Calculated properties

crystal; symmetry; system; method; remark; result
InAl2B; C2/m; -; r2SCAN; -; D(E) averaged from about 0.4 eV below to about 0.4 eV above E_F 0.281 states/eV per atom
Mg7In; Fm-3m; substitutional Sn on the In site, 1 in 8; PET-OMat-S (machine-learned potential); -; ΔE_sub -0.14 eV
Cd4Mg3ZnS2Te6; Cm; -; BEEF-vdW; doubtful: it includes the strain energy of another functional's geometry; ΔH_f -0.68 eV per atom
Cs2CaF4; I4/mmm; -; HSE06; -; "lattice constant a 4.524 Å; c 14.97 Å; calculated density 4.138 g/cm^3; mean nearest-neighbour distance 2.470 Å; minimum interatomic distance 2.261 Å"
Zn3Al; P4/mmm; -; LDA; -; D(E) averaged from about 0.4 eV below to about 0.4 eV above E_F 0.310 states/eV per atom
In3GaAl3P7; Cm; -; r2SCANh; -; "theoretical largest gap near E_F 1.945 eV; theoretical energy of the lowest unoccupied state relative to the highest occupied state 1.945 eV"
SrMg4In8; C2/m; neutral In monovacancy (14-fold site), 26-atom cell; PBEsol; -; D(E) averaged from about 0.4 eV below to about 0.4 eV above E_F 0.427 states/eV per atom
MnGaIn; Amm2; -; MACE-MPA-0 (machine-learned potential); -; average volume per atom 19.1 Å³/atom
K4CdBi2(11-20); R-3m; 12.2 Å film; LDA; doubtful: it includes the strain energy of another functional's geometry; surface energy γ 0.25 J/m^2
Mn2FeSn(110); F-43m; 6.3 Å film; r2SCAN; -; surface energy γ 1.10 J/m^2
PdGaO2; P63/mmc; neutral Ga monovacancy, 32-atom cell, from the pure elements; PBEsol; -; energy of formation 6.32 eV
BaRh2B2; I4/mmm; neutral H interstitial, 25-atom cell, from the pure elements; optB88-vdW; doubtful: it includes the strain energy of another functional's geometry; energy of formation -0.53 eV
CdHg2Zn2Se5; Imm2; (100) surface, 4.2 Å film; vdW-DF2; -; theoretical smallest direct gap 1.589 eV
Ba2Zn4InGe3; P-4m2; neutral Ge monovacancy (4-fold site), 30-atom cell, from the pure elements; r2SCAN; -; energy of formation 0.90 eV
BaIr2GaSn; P4/nmm; neutral Sn-on-Ir antisite (4-fold site), 30-atom cell, from the pure elements; BEEF-vdW; doubtful: it includes the strain energy of another functional's geometry; energy of formation 1.35 eV
Pt2Au; P-3m1; (0001) surface, 20.9 Å film; SG4; -; D(E) averaged from about 0.2 eV below to about 0.2 eV above E_F 1.177 states/eV per atom
MgMnAu2(110); P4/mmm; 11.3 Å film; PBEsol; -; surface energy γ 1.14 J/m^2
K4ZnSb2; R-3m; -; PET-OMat-S+D3(BJ) (machine-learned potential); -; average volume per atom 41.1 Å³/atom
HfPdSb(010); Pnma; 4.4 Å film; r2SCAN; -; electron work function 4.20 eV
Sn2Ge3; Cm; -; PBEsol; -; "lattice constant a 7.355 Å; cell length b 21.39 Å; c 4.247 Å"
HfFe5; F-43m; substitutional Cu on the Fe site (16-fold site), 1 in 20; PBEsol; -; ΔE_sub 0.26 eV
NaNpCO5; Pmn21; neutral O monovacancy (site 3 of 4), 32-atom cell; PBEsol+SOC; doubtful: the moment doesn't fit the electron count, so bands are partly filled on this k-mesh; "cell spin magnetic moment 8.754 μ_B; largest local magnetic moment (spin contribution) 3.171 μ_B; highest atom-resolved orbital moment m_L in absolute value 3.519 μ_B"
Sc4C3; I-43d; substitutional Nb on the Sc site, 1 in 16; PBEsol; doubtful; ΔE_sub 0.81 eV
KIrF6(11-20); R-3m; 15.2 Å film; r2SCAN; -; IP 7.38 eV